Relaxed structures from a DFT study of interstitial H near the interface of nitrided SiO2 on 4H-SiC(11-20)

They can include metastable forms and reference structures, such as a clean host or a free molecule. Learned potentials proposed many of the starting structures, and made any amorphous part.

A periodic cell (C68H5N12O60Si107, charge +1), relaxed in r2SCAN:
252
Lattice="10.6618 0 0 0 10.0772 0 0.2082 1.0451 27.3764" pbc="T T T"
Si 2.641 0.172 0.599
C 2.731 2.132 0.564
Si 0.956 2.883 0.636
Si 8.023 0.401 0.728
Si 9.957 5.388 0.681
Si 6.202 7.818 0.712
C 6.309 9.691 0.705
Si 6.275 2.855 0.782
Si 4.594 5.288 0.777
Si 0.941 7.844 0.774
N 7.86 2.152 0.913
N 0.882 4.645 0.857
N 6.218 4.608 0.901
N 4.629 7.04 0.913
N 10.015 7.138 0.905
N 1.011 9.607 0.856
C 0.048 2.13 2.137
C 8.941 4.67 2.127
C 3.624 9.661 2.132
Si 0.081 0.241 2.172
Si 5.382 0.266 2.2
C 5.354 2.149 2.248
Si 3.589 2.747 2.201
Si 8.919 2.78 2.176
C 3.589 4.644 2.223
Si 1.826 5.275 2.204
Si 7.171 5.287 2.197
C 1.88 7.156 2.227
C 7.21 7.174 2.157
Si 3.651 7.755 2.21
Si 8.985 7.801 2.182
C 8.968 9.703 2.162
Si 2.726 0.221 3.711
Si 8.075 0.251 3.734
C 2.701 2.12 3.731
Si 0.925 2.754 3.722
Si 9.828 5.285 3.726
Si 6.304 7.801 3.733
C 0.945 9.689 3.746
C 6.293 9.693 3.733
C 8.071 2.153 3.755
Si 6.278 2.769 3.762
C 0.941 4.647 3.753
C 6.291 4.663 3.763
Si 4.501 5.277 3.761
C 4.523 7.177 3.772
C 9.836 7.186 3.755
Si 0.963 7.796 3.757
Si 0.067 0.242 5.283
Si 5.401 0.242 5.271
C 0.057 2.136 5.282
C 5.388 2.137 5.293
Si 3.607 2.753 5.274
Si 8.946 2.764 5.288
C 3.61 4.643 5.295
C 8.945 4.654 5.279
Si 1.833 5.275 5.285
Si 7.171 5.286 5.289
C 1.847 7.173 5.298
C 7.181 7.18 5.282
Si 3.626 7.799 5.292
Si 8.955 7.803 5.286
C 3.62 9.688 5.271
C 8.952 9.691 5.283
C 2.724 2.135 6.826
C 8.055 2.14 6.834
Si 0.948 2.759 6.816
Si 6.278 2.764 6.822
C 0.948 4.648 6.831
C 6.281 4.652 6.832
Si 4.503 5.279 6.824
Si 9.837 5.283 6.816
C 4.51 7.175 6.837
C 9.842 7.177 6.829
Si 0.956 7.799 6.825
Si 6.286 7.802 6.813
C 0.954 9.687 6.834
C 6.284 9.69 6.818
Si 2.729 10.319 6.813
Si 8.061 10.323 6.817
Si 5.395 10.323 8.347
C 5.388 2.139 8.361
C 10.722 2.135 8.366
Si 3.612 2.76 8.362
Si 8.944 2.76 8.366
C 3.613 4.65 8.368
C 8.946 4.649 8.364
Si 1.838 5.279 8.359
Si 7.171 5.284 8.358
C 1.846 7.174 8.371
C 7.177 7.177 8.355
Si 3.622 7.802 8.365
Si 8.953 7.801 8.354
C 3.617 9.691 8.366
C 8.951 9.689 8.365
Si 0.065 10.319 8.369
C 2.72 2.137 9.92
C 8.051 2.139 9.916
Si 0.941 2.755 9.901
Si 6.274 2.765 9.889
C 0.946 4.645 9.905
C 6.281 4.654 9.903
Si 4.508 5.281 9.893
Si 9.829 5.276 9.898
C 4.515 7.179 9.914
C 9.845 7.172 9.899
Si 0.96 7.797 9.895
Si 6.292 7.805 9.883
C 0.956 9.684 9.932
C 6.286 9.691 9.886
Si 2.732 10.319 9.906
Si 8.063 10.323 9.896
C 10.712 2.134 11.447
C 5.392 2.15 11.429
C 3.629 4.657 11.441
Si 1.845 5.257 11.425
Si 7.157 5.287 11.435
C 1.866 7.169 11.449
C 7.177 7.184 11.424
Si 3.643 7.809 11.445
Si 8.961 7.806 11.418
C 8.947 9.695 11.447
Si 5.411 10.327 11.412
Si 8.925 2.748 11.462
Si 3.604 2.762 11.454
C 8.932 4.644 11.452
C 3.621 9.699 11.463
Si 10.72 10.319 11.468
Si 0.955 7.829 12.917
C 2.677 2.145 13.048
C 8.029 2.129 13.047
Si 0.897 2.707 13.013
Si 6.262 2.774 12.979
C 0.936 4.623 12.979
C 6.275 4.664 13.02
Si 4.495 5.28 12.992
Si 9.843 5.283 12.959
C 4.545 7.167 13.028
C 9.886 7.174 12.961
Si 6.332 7.802 12.98
C 6.302 9.694 12.958
Si 2.721 10.342 13.005
Si 8.08 10.303 13.011
C 0.959 9.688 13.085
N 10.584 2.007 14.339
N 5.243 2.149 14.266
N 3.5 4.625 14.316
N 1.983 7.15 14.339
N 7.329 7.14 14.287
Si 1.886 5.277 14.415
Si 8.937 7.826 14.444
N 9.018 9.584 14.355
Si 5.378 10.47 14.381
Si 8.994 2.764 14.546
Si 3.659 2.859 14.481
Si 7.244 5.377 14.472
Si 3.688 7.864 14.497
C 3.672 9.706 14.493
C 9.005 4.67 14.551
Si 10.603 10.335 14.578
H 1.495 7.425 15.201
H 3.171 10.055 15.406
O 6.367 10.106 15.589
O 0.929 5.184 15.738
O 9.692 7.117 15.735
H 8.416 2.275 15.816
O 6.463 4.924 15.809
Si 9.966 5.492 15.929
O 4.16 7.325 15.938
O 3.154 2.523 16.004
O 0.471 9.858 16.076
O 4.164 4.679 17.129
Si 5.749 5.04 17.24
Si 6.417 10.015 17.177
Si 3.348 3.316 17.433
O 9.537 5.056 17.416
Si 4.657 7.594 17.467
O 5.154 9.118 17.63
O 7.796 9.332 17.593
Si 0.549 9.961 17.726
O 6.427 1.417 17.768
O 5.861 6.561 17.762
O 0.418 1.439 18.102
O 1.908 3.575 18.084
O 6.42 3.993 18.257
O 1.973 9.406 18.253
O 4.236 2.496 18.516
O 3.442 7.322 18.486
O 10.094 9.138 18.572
Si 5.846 2.557 18.729
Si 0.953 2.651 19.017
Si 9.873 5.013 19.006
Si 8.539 9.27 19.025
O 0.435 6.035 19.317
O 10.32 3.52 19.431
Si 2.753 8.501 19.361
O 7.893 8.004 19.788
O 8.615 5.478 19.916
O 8.279 10.577 19.952
O 3.951 9.312 20.068
O 6.324 2.317 20.231
O 1.819 2.138 20.272
O 1.782 7.905 20.506
Si 0.659 6.778 20.75
Si 8.43 6.854 20.78
Si 7.221 1.192 20.981
O 9.899 7.398 21.229
Si 4.569 9.775 21.489
O 6.156 10.134 21.459
O 3.758 1.042 21.84
Si 2.356 1.826 21.756
O 1.038 5.699 21.898
O 7.46 6.621 22.037
O 8.068 1.952 22.132
O 1.186 0.957 22.471
O 4.306 8.578 22.541
O 2.645 3.165 22.622
O 9.694 4.104 22.645
O 7.012 4.212 22.94
Si 8.336 3.272 23.048
Si 0.187 5.146 23.17
Si 6.841 5.787 23.301
O 5.305 6.299 23.561
Si 4.946 7.877 23.848
O 10.18 6.36 23.969
O 6.399 8.529 24.056
Si 1.029 10.835 24.071
Si 2.324 3.388 24.195
O 1.215 4.544 24.251
O 10.14 10.715 24.435
O 1.917 9.58 24.527
O 8.594 2.787 24.578
O 7.694 5.979 24.674
O 1.655 2.054 24.817
O 8.893 8.257 25.049
O 7.566 10.523 25.019
O 3.613 3.74 25.087
Si 9.102 6.657 25.117
O 4.016 8.219 25.141
Si 8.903 1.33 25.197
Si 7.438 8.933 25.198
Si 2.858 9.169 25.774
Si 4.053 3.993 26.617
O 9.545 6.123 26.581
O 6.912 8.397 26.625
O 3.4 10.49 26.618
O 9.181 1.313 26.785
O 5.605 3.474 26.832
H 0.416 3.616 26.782
O 4.119 5.621 26.846
O 1.897 8.366 26.802
H 5.979 11.083 27.19

A periodic cell (C68H5N12O60Si107, charge -1), relaxed in r2SCAN:
252
Lattice="10.6618 0 0 0 10.0772 0 0.2082 1.0451 27.3764" pbc="T T T"
Si 2.631 0.169 0.595
C 2.718 2.131 0.555
Si 0.943 2.882 0.632
Si 8.011 0.403 0.723
Si 9.946 5.386 0.677
Si 6.195 7.816 0.709
C 6.297 9.69 0.696
Si 6.261 2.854 0.78
N 0.872 4.644 0.846
Si 4.582 5.287 0.775
Si 0.93 7.842 0.767
N 1 9.605 0.842
N 7.847 2.153 0.902
N 6.206 4.607 0.892
N 4.619 7.04 0.899
N 10.003 7.137 0.891
C 0.035 2.129 2.125
C 8.928 4.669 2.116
C 7.199 7.173 2.149
C 3.612 9.66 2.122
Si 0.069 0.24 2.166
Si 5.37 0.265 2.197
C 5.341 2.148 2.239
Si 3.576 2.746 2.2
Si 8.905 2.779 2.172
C 3.576 4.644 2.214
Si 1.813 5.274 2.201
Si 7.158 5.286 2.196
C 1.868 7.155 2.213
Si 3.64 7.754 2.205
Si 8.974 7.8 2.177
C 8.956 9.702 2.15
Si 2.712 0.221 3.709
Si 8.062 0.25 3.732
C 2.686 2.12 3.72
C 8.056 2.153 3.743
Si 0.91 2.754 3.72
C 0.927 4.647 3.741
Si 9.814 5.285 3.724
C 9.823 7.186 3.743
Si 6.291 7.801 3.733
C 0.931 9.689 3.733
C 6.279 9.693 3.723
Si 6.263 2.769 3.762
C 6.277 4.663 3.754
Si 4.487 5.276 3.762
C 4.509 7.178 3.76
Si 0.95 7.796 3.752
Si 0.052 0.242 5.281
Si 5.386 0.242 5.272
C 0.041 2.136 5.267
C 5.373 2.137 5.283
Si 3.591 2.754 5.275
Si 8.93 2.764 5.287
C 3.595 4.644 5.285
C 8.93 4.654 5.266
Si 1.817 5.275 5.284
Si 7.154 5.286 5.291
C 1.833 7.173 5.28
C 7.166 7.18 5.271
Si 3.612 7.799 5.291
Si 8.941 7.802 5.284
C 3.606 9.688 5.258
C 8.937 9.691 5.271
C 2.707 2.136 6.814
C 8.039 2.14 6.82
Si 0.931 2.759 6.816
Si 6.26 2.765 6.825
C 0.931 4.648 6.816
C 6.264 4.654 6.823
Si 4.486 5.281 6.83
Si 9.82 5.283 6.817
C 4.494 7.177 6.823
C 9.826 7.177 6.814
Si 0.942 7.799 6.82
Si 6.27 7.802 6.816
C 0.938 9.688 6.819
C 6.268 9.691 6.807
Si 2.714 10.319 6.815
Si 8.046 10.322 6.818
C 10.704 2.135 8.349
C 8.927 4.649 8.35
C 1.829 7.175 8.342
C 7.159 7.179 8.344
C 5.371 2.141 8.35
Si 3.595 2.764 8.367
Si 8.927 2.761 8.367
C 3.596 4.652 8.359
Si 1.82 5.281 8.359
Si 7.151 5.287 8.366
Si 3.606 7.801 8.372
Si 8.935 7.799 8.355
C 3.601 9.692 8.351
C 8.935 9.689 8.351
Si 5.378 10.323 8.352
Si 10.712 10.319 8.371
C 2.704 2.139 9.906
C 8.033 2.138 9.901
Si 0.925 2.755 9.9
Si 6.255 2.77 9.894
C 0.926 4.644 9.887
C 6.26 4.657 9.897
Si 4.484 5.293 9.908
Si 9.812 5.278 9.897
C 4.494 7.186 9.902
C 9.828 7.173 9.878
Si 0.948 7.795 9.886
Si 6.269 7.802 9.894
C 0.94 9.685 9.912
C 6.27 9.693 9.876
Si 2.718 10.317 9.911
Si 8.047 10.32 9.899
C 10.694 2.122 11.427
C 5.374 2.156 11.419
C 8.907 4.641 11.434
C 3.608 4.666 11.439
Si 1.826 5.273 11.425
Si 7.132 5.3 11.446
C 1.839 7.176 11.392
C 7.161 7.192 11.418
Si 8.944 7.798 11.42
C 3.605 9.7 11.444
C 8.935 9.692 11.432
Si 5.389 10.327 11.417
Si 8.911 2.748 11.457
Si 3.584 2.778 11.458
Si 3.632 7.794 11.498
Si 10.714 10.302 11.475
Si 9.833 5.282 12.944
C 9.875 7.168 12.935
C 6.291 9.7 12.947
C 2.658 2.147 13.025
C 8.011 2.129 13.03
Si 0.884 2.716 12.995
Si 6.242 2.792 12.979
C 0.91 4.608 12.953
C 6.25 4.676 13.023
Si 4.459 5.355 13.021
C 4.506 7.205 13.042
Si 0.992 7.768 12.957
Si 6.253 7.794 12.997
Si 2.717 10.335 13.001
Si 8.061 10.296 13.003
C 0.955 9.667 13.074
N 1.975 7.037 14.177
N 10.568 2 14.309
N 5.229 2.165 14.257
N 3.474 4.617 14.31
N 7.319 7.141 14.268
N 9.008 9.575 14.335
Si 1.863 5.345 14.385
Si 8.928 7.811 14.417
Si 5.351 10.472 14.36
Si 8.987 2.767 14.523
Si 3.64 2.88 14.457
C 8.99 4.667 14.53
Si 7.232 5.389 14.467
C 3.659 9.773 14.489
Si 10.596 10.324 14.555
Si 3.345 7.946 14.888
H 3.171 10.287 15.328
O 6.366 10.149 15.573
O 0.908 5.11 15.719
O 9.646 7.103 15.729
H 8.41 2.271 15.793
O 6.512 4.923 15.842
O 4.518 7.21 15.836
Si 9.978 5.492 15.893
O 3.14 2.527 15.992
H 2.525 8.31 16.103
O 0.413 9.918 16.089
O 4.19 4.665 17.141
Si 6.427 9.998 17.146
Si 5.775 5.032 17.254
Si 3.35 3.315 17.405
O 9.528 5.054 17.394
Si 4.718 7.55 17.404
O 5.199 9.08 17.631
O 7.824 9.335 17.563
Si 0.552 9.98 17.712
O 6.436 1.374 17.807
O 5.882 6.514 17.881
O 0.387 1.455 18.119
O 1.922 3.583 18.091
O 6.432 3.956 18.264
O 1.972 9.492 18.318
O 3.444 7.334 18.392
O 4.225 2.474 18.498
O 10.112 9.146 18.587
Si 5.831 2.533 18.717
Si 0.951 2.667 19.001
Si 9.873 5.021 18.965
Si 8.552 9.282 18.994
O 0.436 6.042 19.288
Si 2.782 8.491 19.296
O 10.329 3.544 19.44
O 7.91 8.028 19.789
O 8.628 5.489 19.905
O 8.274 10.582 19.94
O 3.993 9.261 20.048
O 6.285 2.301 20.24
O 1.806 2.157 20.275
O 1.832 7.874 20.468
Si 0.682 6.78 20.709
Si 8.453 6.867 20.756
Si 7.21 1.186 20.958
O 9.926 7.398 21.219
Si 4.577 9.751 21.459
O 6.162 10.124 21.475
Si 2.358 1.815 21.733
O 3.745 1.008 21.811
O 1.048 5.699 21.874
O 7.488 6.632 22.029
O 8.063 1.95 22.115
O 1.182 0.963 22.469
O 4.307 8.574 22.539
O 2.673 3.14 22.62
O 9.695 4.105 22.633
O 7.017 4.217 22.923
Si 8.337 3.269 23.021
Si 0.194 5.15 23.138
Si 6.857 5.795 23.276
O 5.319 6.299 23.548
Si 4.947 7.874 23.839
O 10.192 6.357 23.96
O 6.398 8.525 24.06
Si 1.031 10.837 24.064
Si 2.328 3.381 24.18
O 1.22 4.539 24.221
O 10.144 10.714 24.438
O 1.919 9.581 24.518
O 8.593 2.784 24.556
O 7.703 5.976 24.658
O 1.654 2.055 24.815
O 8.896 8.253 25.039
O 7.569 10.518 25.007
O 3.608 3.741 25.082
Si 9.11 6.653 25.102
O 4.013 8.212 25.134
Si 8.901 1.332 25.187
Si 7.441 8.929 25.195
Si 2.856 9.165 25.768
Si 4.041 3.992 26.615
O 9.544 6.12 26.569
O 6.917 8.399 26.623
O 3.394 10.487 26.61
O 9.168 1.321 26.774
O 5.594 3.475 26.825
H 0.41 3.619 26.771
O 4.109 5.621 26.839
O 1.886 8.366 26.789
H 5.966 11.081 27.182

A periodic cell (C68H5N12O60Si107, charge -1), relaxed in r2SCAN:
252
Lattice="10.6618 0 0 0 10.0772 0 0.2082 1.0451 27.3764" pbc="T T T"
Si 2.632 0.181 0.596
C 2.723 2.143 0.555
Si 0.948 2.896 0.629
Si 8.017 0.417 0.726
Si 9.95 5.399 0.688
Si 6.205 7.83 0.716
C 6.303 9.704 0.7
Si 6.266 2.87 0.778
Si 4.587 5.301 0.771
Si 0.931 7.856 0.779
N 7.851 2.168 0.907
N 6.211 4.622 0.895
N 0.876 4.658 0.855
N 4.628 7.053 0.907
N 10.006 7.15 0.904
N 1.002 9.618 0.851
C 0.038 2.146 2.127
C 8.932 4.685 2.128
C 3.616 9.677 2.127
Si 0.072 0.257 2.168
Si 5.373 0.281 2.196
C 5.345 2.165 2.24
Si 3.58 2.762 2.195
Si 8.909 2.795 2.173
C 3.581 4.66 2.215
Si 1.819 5.291 2.202
Si 7.162 5.302 2.197
C 1.874 7.172 2.225
C 7.203 7.189 2.161
Si 3.646 7.771 2.206
Si 8.977 7.817 2.184
C 8.959 9.718 2.159
Si 2.716 0.239 3.708
Si 8.065 0.269 3.733
C 2.69 2.139 3.72
C 8.06 2.171 3.746
Si 0.915 2.772 3.717
C 0.932 4.665 3.745
Si 9.819 5.303 3.727
C 9.829 7.205 3.75
Si 6.296 7.819 3.734
C 0.935 9.708 3.736
C 6.282 9.712 3.725
Si 6.267 2.787 3.759
C 6.281 4.681 3.756
Si 4.492 5.295 3.758
C 4.515 7.196 3.763
Si 0.956 7.815 3.755
Si 0.056 0.263 5.278
Si 5.39 0.262 5.269
C 0.045 2.156 5.267
C 5.376 2.158 5.282
Si 3.595 2.774 5.27
Si 8.934 2.784 5.285
C 3.6 4.664 5.284
C 8.935 4.674 5.271
Si 1.823 5.296 5.282
Si 7.16 5.306 5.288
C 1.839 7.193 5.285
C 7.172 7.201 5.274
Si 3.617 7.82 5.287
Si 8.947 7.823 5.284
C 3.61 9.709 5.259
C 8.941 9.712 5.273
Si 2.718 0.264 6.81
Si 8.05 0.268 6.815
C 2.711 2.158 6.811
C 8.042 2.163 6.82
Si 0.935 2.782 6.81
Si 6.265 2.786 6.819
C 0.937 4.671 6.816
C 6.269 4.675 6.821
Si 4.492 5.302 6.822
Si 9.826 5.306 6.815
C 4.5 7.198 6.822
C 9.833 7.2 6.816
Si 0.947 7.822 6.818
Si 6.277 7.825 6.812
C 0.943 9.711 6.818
C 6.273 9.713 6.807
C 5.375 2.165 8.346
C 10.708 2.161 8.345
C 1.836 7.2 8.345
C 7.167 7.203 8.341
C 3.606 9.716 8.349
C 8.94 9.715 8.349
Si 5.383 10.348 8.346
Si 3.599 2.786 8.358
Si 8.931 2.786 8.362
C 3.601 4.675 8.353
C 8.934 4.675 8.351
Si 1.825 5.306 8.355
Si 7.159 5.309 8.358
Si 3.611 7.826 8.359
Si 8.943 7.826 8.352
Si 10.716 10.345 8.363
C 2.706 2.164 9.898
C 8.037 2.166 9.897
Si 0.927 2.784 9.892
Si 6.261 2.792 9.886
C 0.933 4.673 9.885
C 6.267 4.681 9.89
Si 4.493 5.31 9.892
Si 9.818 5.305 9.896
C 4.506 7.207 9.891
C 9.835 7.201 9.878
Si 0.951 7.826 9.884
Si 6.282 7.83 9.881
C 0.943 9.715 9.905
C 6.275 9.718 9.872
Si 2.719 10.345 9.902
Si 8.052 10.349 9.893
C 5.375 2.179 11.41
C 10.699 2.163 11.418
Si 3.586 2.795 11.447
C 3.611 4.687 11.422
C 8.917 4.673 11.435
Si 1.825 5.302 11.422
Si 7.145 5.317 11.436
C 1.844 7.208 11.4
C 7.174 7.214 11.405
Si 3.625 7.83 11.438
Si 8.961 7.834 11.418
C 3.61 9.726 11.441
C 8.937 9.725 11.426
Si 5.395 10.354 11.412
Si 8.915 2.778 11.454
Si 10.717 10.341 11.466
C 9.881 7.208 12.942
C 6.29 9.725 12.946
C 2.662 2.177 13.018
C 8.012 2.162 13.023
Si 0.883 2.761 12.992
Si 6.246 2.801 12.972
C 0.922 4.663 12.959
C 6.257 4.693 13.01
Si 4.472 5.319 12.991
Si 9.832 5.321 12.955
C 4.547 7.203 12.993
Si 0.988 7.83 12.963
Si 6.313 7.83 12.969
C 0.946 9.717 13.048
Si 8.07 10.334 13.005
Si 2.7 10.368 12.996
N 5.225 2.167 14.243
N 2.011 7.134 14.212
N 10.561 2.062 14.278
N 3.482 4.649 14.298
N 7.314 7.173 14.264
N 9.009 9.621 14.326
Si 1.873 5.403 14.402
Si 8.93 7.866 14.426
Si 5.354 10.48 14.384
Si 8.989 2.807 14.524
Si 3.639 2.893 14.458
C 8.982 4.71 14.537
Si 7.222 5.414 14.476
Si 3.583 7.85 14.462
C 3.649 9.715 14.471
Si 10.614 10.382 14.572
H 3.12 10.063 15.369
O 6.363 10.137 15.589
O 0.905 5.188 15.71
O 9.629 7.15 15.722
H 8.408 2.301 15.785
O 6.414 4.961 15.805
Si 9.97 5.548 15.911
O 4.209 7.313 15.854
O 3.147 2.496 15.964
O 0.499 10.023 16.022
O 4.085 4.639 17.125
Si 5.664 5.033 17.228
Si 6.406 9.997 17.179
H 1.005 8.248 17.289
Si 3.272 3.262 17.41
O 9.507 5.111 17.388
Si 4.586 7.601 17.402
O 5.12 9.113 17.586
O 7.769 9.307 17.635
Si 0.668 9.636 17.741
O 6.393 1.393 17.795
O 5.753 6.542 17.786
O 1.807 3.438 18.016
O 0.345 1.217 18.098
O 6.35 3.979 18.238
O 3.309 7.371 18.346
O 4.178 2.471 18.51
Si 5.785 2.542 18.722
O 10.076 9.083 18.748
O 2.086 9.716 18.714
Si 0.819 2.483 18.913
Si 9.844 4.943 18.962
Si 8.534 9.259 19.066
O 10.181 3.402 19.278
O 0.453 5.878 19.354
Si 2.804 8.476 19.422
O 8.597 5.449 19.887
O 7.861 8.01 19.87
O 8.195 10.576 19.97
O 6.25 2.316 20.242
O 4.183 8.94 20.155
O 1.644 2.224 20.294
O 1.855 7.761 20.54
Si 0.691 6.681 20.739
Si 8.442 6.815 20.765
Si 7.168 1.205 20.987
O 9.926 7.289 21.241
Si 4.583 9.705 21.501
O 3.65 0.932 21.586
O 6.134 10.175 21.584
Si 2.292 1.779 21.67
O 1.073 5.63 21.928
O 7.484 6.571 22.049
O 8.037 1.965 22.133
O 1.171 0.914 22.483
O 2.708 3.046 22.62
O 9.651 4.116 22.642
O 4.273 8.661 22.7
O 6.975 4.191 23
Si 8.313 3.265 23.05
Si 0.191 5.099 23.167
Si 6.845 5.779 23.311
O 5.313 6.305 23.59
Si 4.96 7.877 23.913
O 10.232 6.313 24.017
O 6.428 8.501 24.1
Si 1.063 10.787 24.074
Si 2.349 3.313 24.168
O 1.194 4.422 24.231
O 1.946 9.524 24.53
O 10.18 10.689 24.484
O 8.618 2.771 24.575
O 7.71 5.97 24.683
O 1.721 1.981 24.836
O 7.602 10.505 25.032
O 3.614 3.737 25.076
Si 9.124 6.633 25.119
O 8.93 8.236 25.056
Si 8.934 1.322 25.203
O 4.056 8.187 25.238
Si 7.48 8.917 25.216
Si 2.873 9.148 25.796
Si 4.045 3.999 26.604
O 9.534 6.112 26.6
O 3.4 10.482 26.631
O 6.961 8.397 26.652
O 9.188 1.33 26.796
O 5.599 3.486 26.826
H 0.413 3.632 26.771
O 4.114 5.627 26.84
O 1.888 8.363 26.816
H 5.974 11.09 27.182
